According to LDA, polar orthorhombic (Pca21) Hf0.5Zr0.5O2 with Al on 3.12% of the cation sites and H on 1.56% of the anion sites (zero stress, one Zr16Hf15AlO63H SQS supercell, coherent switching path through the t-phase) (remark: the same calculation in r2SCAN+rVV10 missed its lab check; real films switch at far lower fields) has an intrinsic Ec from the steepest slope of the path (forward) of 13.7 MV/cm and an Ec,int from the path's maximum slope, backward direction of 10.9 MV/cm.

According to PBEsol, w-ZnO with 8.33% Sc and 4.17% compensating vacancies on the cation sublattice (cell relaxed to zero stress, single Zn42Sc4O48 SQS, all units switched together via the layered hexagonal phase) (remark: the same calculation in r2SCAN+rVV10 missed its lab check; real films switch at far lower fields) has an intrinsic Ec from the steepest slope of the path (forward) of 11.2 MV/cm and an Ec,int from the path's maximum slope, backward direction of 11.3 MV/cm.

According to r2SCAN+rVV10, wurtzite ZnO with Zr on 4.17% of the cation sites and compensating vacancies on 4.17% of the cation sites (stress-free, one quasi-random Zn44Zr2O48 cell, uniform polarization reversal through the layered hexagonal structure) (remark: this method missed its lab check; real films switch at far lower fields) has an intrinsic Ec from the steepest slope of the path (forward) of 12.0 MV/cm and an Ec,int from the path's maximum slope, backward direction of 11.0 MV/cm.

According to PBEsol, polar orthorhombic (Pca21) Hf0.5Zr0.5O2 with Al on 6.25% of the cation sites and H on 3.12% of the anion sites (fully relaxed at zero stress, one Hf15Zr15Al2O62H2 special quasirandom structure, uniform switching path that exchanges the polar and spacer layers) (remark: the same calculation in r2SCAN+rVV10 missed its lab check; the saddle didn't fully converge; real films switch at far lower fields) has an intrinsic Ec from the steepest slope of the path (forward) of 10.1 MV/cm and an Ec,int from the path's maximum slope, backward direction of 6.3 MV/cm.

At the PBEsol level, La:HfO2 (polar Pca2_1, 12.5% cation substitution, adjacent cation planes ⊥ a filled in sequence, compensating vacancies on 3.12% of O sites) (Hf28La4O62 simulation cell under stress-free conditions, homogeneous 180° switching through the Pbcm structure with oxygen crossing the metal-atom planes) (remark: the same calculation in r2SCAN+rVV10 missed its lab check; includes an atom's hop to another site; real films switch at far lower fields) shows an intrinsic Ec from the steepest slope of the path (forward) of 18.9 MV/cm and an Ec,int from the path's maximum slope, backward direction of 19.0 MV/cm.

At the r2SCAN+rVV10 level, polar orthorhombic HfO2 doped with 3.12% Sr (cation-site basis) with both compensating (1.56%) and uncompensated (1.56%) vacancies on the O sites (zero stress, one Hf31SrO62 SQS supercell, coherent switching path through the t-phase) (remark: this method missed its lab check; the tetragonal structure is distorted; real films switch at far lower fields) shows an intrinsic Ec from the steepest slope of the path (forward) of 17.3 MV/cm and an Ec,int from the path's maximum slope, backward direction of 12.9 MV/cm.

At the r2SCAN level, wurtzite GaN with Zn on 8.33% of the cation sites and Si on 8.33% of the cation sites ((0001) film at +2% biaxial strain, one quasi-random Ga40Zn4Si4N48 cell, uniform polarization reversal through the layered hexagonal structure) (remark: the same calculation in r2SCAN+rVV10 missed its lab check; real films switch at far lower fields) shows an intrinsic Ec from the steepest slope of the path (forward) of 37.9 MV/cm and an Ec,int from the path's maximum slope, backward direction of 37.5 MV/cm.

At the PBEsol level, polar orthorhombic (Pca21) Hf0.5Zr0.5O2 with Lu on 6.25% of the cation sites and compensating vacancies on 1.56% of the O sites ((111) film at -2% biaxial strain, one quasi-random Hf15Zr15Lu2O63 cell, uniform polarization reversal with the polar and spacer layers swapping roles) (remark: the same calculation in r2SCAN+rVV10 missed its lab check; real films switch at far lower fields) shows an intrinsic Ec from the steepest slope of the path (forward) of 8.7 MV/cm and an Ec,int from the path's maximum slope, backward direction of 7.3 MV/cm.

According to r2SCAN+rVV10, Y/Mo co-substituted Pca2₁ HfO2 (Y on 6.25% of cation sites, Mo on 3.12% of cation sites) (fully relaxed at zero stress, one Hf29Y2MoO64 special quasirandom structure, uniform switching path that exchanges the polar and spacer layers) (remark: this method missed its lab check; another path to the same state is lower; real films switch at far lower fields) has an intrinsic Ec from the steepest slope of the path (forward) of 14.2 MV/cm and an Ec,int from the path's maximum slope, backward direction of 14.3 MV/cm.

At the r2SCAN level, polar orthorhombic (Pca21) HfO2 with Sr on 6.25% of the cation sites and compensating vacancies on 3.12% of the O sites ((111) film at +2% biaxial strain, one quasi-random Hf30Sr2O62 cell, uniform polarization reversal with oxygen crossing the cation planes, through Pbcm) (remark: the same calculation in r2SCAN+rVV10 missed its lab check; the polar phase is strongly distorted; real films switch at far lower fields) shows an intrinsic Ec from the steepest slope of the path (forward) of 19.0 MV/cm and an Ec,int from the path's maximum slope, backward direction of 18.8 MV/cm.

At the r2SCAN+rVV10 level, polar orthorhombic (Pca21) Hf0.5Zr0.5O2 ((011) film at -3% biaxial strain, one quasi-random Hf16Zr16O64 cell, uniform polarization reversal with oxygen crossing the cation planes, through Pbcm) (remark: this method missed its lab check; real films switch at far lower fields) shows an intrinsic Ec from the steepest slope of the path (forward) of 16.9 MV/cm and an Ec,int from the path's maximum slope, backward direction of 17.6 MV/cm.

According to r2SCAN, wurtzite GaN co-doped with Sr (12.5% of cation sites) and Hf (12.5% of cation sites) (cell relaxed to zero stress, single Ga36Sr6Hf6N48 SQS, all units switched together via the layered hexagonal phase) (remark: the same calculation in r2SCAN+rVV10 missed its lab check; real films switch at far lower fields) has an intrinsic Ec from the steepest slope of the path (forward) of 29.0 MV/cm and an Ec,int from the path's maximum slope, backward direction of 28.9 MV/cm.